Computed values

[optB88-vdW] Sn₂CrTi₅O [Cm]: average DOS within approximately ±0.2 eV of the Fermi level = 0.877 states/eV per atom
[r²SCAN] CrB-type ScSi [Cmcm], (100) in-plane biaxial strain of +1%: average DOS within approximately ±0.2 eV of the Fermi level = 0.500 states/eV per atom, Fermi velocity averaged over the Fermi surface = 4.515 10⁵ m/s, E_strain = 2.543 meV per atom, mean biaxial stress (tension positive) = 2.172 GPa
[SCAN+rVV10] AlCu₃Ru [I4mm]: average DOS within approximately ±0.2 eV of the Fermi level = 0.684 states/eV per atom
[WC] Zn₂Sn₃Te₅ [R3̄m], in the Pb₃Zn₂Te₅ lattice: average DOS within approximately ±0.2 eV of the Fermi level = 0.153 states/eV per atom
[AM05] CuLaO₃ [R3̄c], (0001) in-plane biaxial strain of +1%: average DOS within approximately ±0.2 eV of the Fermi level = 0.289 states/eV per atom
[AM05] B2 RhAl [Pm-3m], +1% biaxial strain in the (110) plane: average DOS within approximately ±0.2 eV of the Fermi level = 0.316 states/eV per atom, Fermi velocity averaged over the Fermi surface = 5.181 10⁵ m/s
[GGA-PBEsol] MoW8 [I4/mmm]: average DOS within approximately ±0.2 eV of the Fermi level = 0.473 states/eV per atom
[BEEF-vdW] PbBaNCl [Pmm2]: average DOS within approximately ±0.2 eV of the Fermi level = 0.291 states/eV per atom, Fermi velocity averaged over the Fermi surface = 3.330 10⁵ m/s
[LDA (VWN)] VSiSe [P4/nmm], in the NbSiSe lattice: average DOS within approximately ±0.2 eV of the Fermi level = 0.579 states/eV per atom
[BEEF-vdW] Co₂Ni₃ [C2/c]: average DOS within approximately ±0.2 eV of the Fermi level = 1.164 states/eV per atom, spin polarization near EF = -72.20 %, maximum local spin moment = 1.704 Bohr magnetons
[r²SCAN] Sn₂Pd₂Au [Pmma]: average DOS within approximately ±0.2 eV of the Fermi level = 0.369 states/eV per atom
[WC] AgY₂ [P6̄2m]: average DOS within approximately ±0.2 eV of the Fermi level = 0.809 states/eV per atom
[PBEsol+SOC] TaHg5 [P4/mmm], on the lattice of TaAu5: average DOS within approximately ±0.2 eV of the Fermi level = 0.497 states/eV per atom
[WC] GaAuSe₂ [C2/m], in the AuAlSe₂ lattice: average DOS within approximately ±0.2 eV of the Fermi level = 0.073 states/eV per atom
[HSE] In₂GaFe₃ [P4/mmm] (remark: doubtful): average DOS within approximately ±0.2 eV of the Fermi level = 0.242 states/eV per atom, spin polarization near EF = -25.25 %
[WC] Pd₂PtMn₃ [P4/mmm] (remark: not the ground state): average DOS within approximately ±0.2 eV of the Fermi level = 0.467 states/eV per atom, spin polarization near EF = -36.47 %, maximum local spin moment = 3.791 Bohr magnetons
[GGA-PBEsol] Ca4AgGeN2 [Amm2]: average DOS within approximately ±0.2 eV of the Fermi level = 0.208 states/eV per atom
[r2SCAN+rVV10] TiMnIrRu [P42/mmc]: average DOS within approximately ±0.2 eV of the Fermi level = 0.461 states/eV per atom, spin polarization near EF = 73.77 %, maximum local spin moment = 3.717 Bohr magnetons
[vdW-DF] Sn₂In₃IrScY₂ [Amm2]: average DOS within approximately ±0.2 eV of the Fermi level = 0.301 states/eV per atom
[SG4] In₄CuPd₅ [P4/mmm]: average DOS within approximately ±0.2 eV of the Fermi level = 0.381 states/eV per atom
[r²SCAN] Pt₅Cr [P4/mmm], (001) plane strained biaxially by +1%, remaining dimensions unchanged (remark: doubtful: the run may have ended in a false, metastable or unconverged electronic or spin state): average DOS within approximately ±0.2 eV of the Fermi level = 1.241 states/eV per atom, maximum local spin moment = 0.006 Bohr magnetons
[BEEF-vdW] FeWNb₆ [Amm2]: average DOS within approximately ±0.2 eV of the Fermi level = 0.818 states/eV per atom
[BEEF-vdW] HgCu5 [P-62m]: average DOS within approximately ±0.2 eV of the Fermi level = 0.295 states/eV per atom
[BEEF-vdW] Ca3ScNSb2 [Immm]: average DOS within approximately ±0.2 eV of the Fermi level = 0.028 states/eV per atom
[OFR2] AlB₂N₂Sb [P3m1], in the AlB₂N₂As lattice: average DOS within approximately ±0.2 eV of the Fermi level = 0.147 states/eV per atom
[mBEEF] Zr4RuPd [P4/mmm]: average DOS within approximately ±0.2 eV of the Fermi level = 0.778 states/eV per atom
[optB88-vdW] Cu₃Pt [Pmm2], ε_[010] = -3%, uniaxial: average DOS within approximately ±0.2 eV of the Fermi level = 0.308 states/eV per atom, Fermi velocity averaged over the Fermi surface = 6.545 10⁵ m/s
[HSE] Au₆LaSi₂ [P4/mmm], (001) in-plane biaxial strain of +0.8%: average DOS within approximately ±0.2 eV of the Fermi level = 0.330 states/eV per atom, E_strain = 0.371 meV per atom, mean biaxial stress (tension positive) = 0.333 GPa
[r²SCAN] CrNbF₆ [P4/mmm]: average DOS within approximately ±0.2 eV of the Fermi level = 0.361 states/eV per atom, spin polarization near EF = 19.90 %, maximum local spin moment = 3.642 Bohr magnetons
[HSE] PtNiGe₂ [P2₁/m]: average DOS within approximately ±0.2 eV of the Fermi level = 0.177 states/eV per atom
[r²SCAN] SnAlTi₄C₂ [P6̄m2], in the Ti₄AlGeC₂ lattice: average DOS within approximately ±0.2 eV of the Fermi level = 0.317 states/eV per atom
[r²SCAN] Ni₃Li₇ [C2/m]: average DOS within approximately ±0.2 eV of the Fermi level = 0.504 states/eV per atom